First-principles data

At the r2SCAN+rVV10 level, P63/mmc Os(10-11) on P-6m2 MoP(10-11) shows an interface separation energy of 5.10 J/m², a closest atomic contact across the interface of 2.36 Å and a work function of Os minus that of MoP of 0.949 eV. According to r2SCAN+rVV10 with HSE06 band edges, Fd-3m Co3O4(110) on Pbam Bi2Al4O9(100) has a VBO (Co$_3$O$_4$ − Bi$_2$Al$_4$O$_9$) of -0.347 eV and a CBO (Co$_3$O$_4$ − Bi$_2$Al$_4$O$_9$) of -1.01 eV.